Computed values

formula & case & theory & remark & result \\
\hline
a-HfO2 with an OH site density of 6.7 sites/nm² & reaction [C6H5N]H* + Y(MeCp)3 → [C6H5N]Y(MeCp)2* + MeCpH (Y(MeCp)3 = tris(methylcyclopentadienyl)yttrium) at a full inhibitor layer of aniline (bound by aniline + OH* → C6H6N* + H2O; 4.2 per nm²), less one molecule per cell,, 1.19 nm² supercell & r2SCAN+rVV10 & not checked against measurements; one patch of a glass that a learned potential made & reaction energy (from the separated reactants to the adsorbed products) 0.43 eV \\
bare TaN(100), cubic phase, distorted & reaction MoO2(acac)2 → C10H13MoO6* + H* (by C-H scission, on the surface's metal atoms; MoO2(acac)2 = bis(acetylacetonato)dioxomolybdenum), surface cell area 1.54 nm², p = 10 Pa & transition-state theory on r2SCAN+rVV10 & this method missed its lab check on sticking probabilities; crowded by its periodic images; its electronic state is in doubt; other bonds change too; the ideal slab's distortion is peculiar to this cell & log10 of the reverse rate constant in s⁻¹ (250 °C) 8.6 \\
wurtzite CoO(0001) with 5.7 bridging OH per nm² (a model of native cobalt oxide) & reaction [C2H5O]* + Hf(NMe2)4 → NMe2* + [C2H5O]Hf(NMe2)3 (Hf(NMe2)4 = tetrakis(dimethylamido)hafnium) at a full inhibitor layer of ethanol (bound by EtOH + OH* → C2H5O* + H2O; 5.7 per nm²), 1.40 nm² supercell & r2SCAN+rVV10 & an unconfirmed saddle & reacting Hf-O distance at the transition state 3.62 Å; reacting N-Co distance at the transition state 3.03 Å; reacting Hf-N distance at the transition state 2.14 Å \\
Si0.5Ge0.5(100)-(2×1), with one H on each dimer atom & reaction Ge-H* + MoO2Cl2 → Ge-(MoO2Cl2·H)*, 1.22 nm² cell & rev-vdW-DF2//r2SCAN+rVV10 & r2SCAN+rVV10 missed its lab check on barriers; one random arrangement of the alloy & activation barrier (from the adsorbed state) 0.86 eV; transition-state energy (relative to the separated reactants) 0.48 eV \\